crystal; case; functional; remark; result
gaseous HfI3⁻; singlet, anion of: hafnium triiodide; ωB97M-V//ωB97X-D3(BJ); "a ground state's spin is unsure; spin-contaminated"; electronic energy difference (triplet minus singlet) 0.11 eV
gaseous HfH⁺; singlet, cation of: hafnium monohydride; ωB97M-V//ωB97X-D3(BJ); spin-contaminated; electronic energy difference (triplet minus singlet) 0.26 eV
gaseous ScCl2⁻; singlet, anion of: scandium dichloride; PBE0-D3(BJ)//ωB97X-D3(BJ); -; electronic energy difference (triplet minus singlet) 0.14 eV
gaseous AsClBr⁻; singlet, anion of: bromochloroarsenic; r²SCAN-D4//ωB97X-D3(BJ); a ground state's spin is unsure; electronic energy difference (triplet minus singlet) -0.08 eV
gaseous RuI4; name: ruthenium tetraiodide; ωB97M-V//ωB97X-D3(BJ); -; "electronic energy difference (triplet minus singlet) 0.32 eV; electronic energy difference E(quintet) − E(singlet) 0.43 eV"
gaseous Fe(chd)(CO)2; name: dicarbonyl(1,3-cyclohexadiene)iron; B2GP-PLYP-D3(BJ)//ωB97X-D3(BJ); "the triplet is spin-contaminated, so the true gap may differ much; a ground state's spin is unsure"; electronic energy difference (triplet minus singlet) 1.36 eV
gaseous Ir(C2H4)(CO)⁺; singlet, cation of: carbonyl(ethylene)iridium; r²SCAN-D4//ωB97X-D3(BJ); -; electronic energy difference (triplet minus singlet) 0.60 eV
gaseous Zr(OMe)2; name: dimethoxozirconium; PBE0-D3(BJ)//ωB97X-D3(BJ); a ground state's spin is unsure; electronic energy difference (triplet minus singlet) -0.04 eV
gaseous Rh(O2CH)2⁺; singlet, cation of: bis(formato)rhodium; r²SCAN-D4//ωB97X-D3(BJ); a ground state's spin is unsure; electronic energy difference (triplet minus singlet) -0.16 eV
gaseous AlMe(hfac)⁻; singlet, anion of: (hexafluoroacetylacetonato)(methyl)aluminium; B2GP-PLYP-D3(BJ)//ωB97X-D3(BJ); a ground state's spin is unsure; electronic energy difference (triplet minus singlet) 0.29 eV
gaseous MoCp(OH)2⁺; singlet, cation of: (cyclopentadienyl)dihydroxomolybdenum; r²SCAN-D4//ωB97X-D3(BJ); a ground state's spin is unsure; electronic energy difference (triplet minus singlet) -0.03 eV
gaseous TaO(OH); name: hydroxooxotantalum; PBE0-D3(BJ)//ωB97X-D3(BJ); -; electronic energy difference (triplet minus singlet) 0.24 eV
gaseous Rh(acac)2⁺; singlet, cation of: bis(acetylacetonato)rhodium; PBE0-D3(BJ)//ωB97X-D3(BJ); a ground state's spin is unsure; electronic energy difference (triplet minus singlet) -0.12 eV
gaseous HfCpF; name: (cyclopentadienyl)fluorohafnium; r²SCAN-D4//ωB97X-D3(BJ); -; electronic energy difference (triplet minus singlet) -0.01 eV
gaseous HfCpCl; name: chloro(cyclopentadienyl)hafnium; PBE0-D3(BJ)//ωB97X-D3(BJ); a ground state's spin is unsure; electronic energy difference (triplet minus singlet) 0.03 eV
gaseous Ti(NH2)3⁻; singlet, anion of: triamidotitanium; B2GP-PLYP-D3(BJ)//ωB97X-D3(BJ); "a ground state's spin is unsure; more diffuse functions might bind the anion more; the ion is at best metastable"; electronic energy difference (triplet minus singlet) -0.08 eV